Calculated properties

We ran vdW-DF2 on hexagonal RhCo6Pd (P-6m2) and found that its net magnetization is 1.40 Bohr magnetons per atom.
We ran TM on trigonal Fe2Co (P-3m1) ((0001) in-plane biaxial strain of +2.4%, no out-of-plane cell relaxation) and found that its net magnetization is 2.34 Bohr magnetons per atom.
We ran PBE+U on Gd3Cu3Ga8 (Immm) and found that its net magnetization is 1.55 Bohr magnetons per atom.
We ran r²SCAN on orthorhombic CoNiCu3 (Imm2) (at a pressure of 5 GPa) and found that its net magnetization is 0.43 Bohr magnetons per atom.
We ran PBEsol on tetragonal MnS (P42/mnm) (in the CdS lattice) and found that its net magnetization is 2.50 Bohr magnetons per atom.
When monoclinic Fe7Pb7F34 (C2/m) is calculated with r2SCAN+rVV10 (remark: not the ground state), the net magnetization is 0.71 Bohr magnetons per atom.
When tetragonal Ca2CrO4 (I4/mmm) is calculated with r²SCAN, the net magnetization is 0.29 Bohr magnetons per atom.
When trigonal WV2S2Se4 (P3m1) is calculated with PBEsol, the net magnetization is 0.18 Bohr magnetons per atom.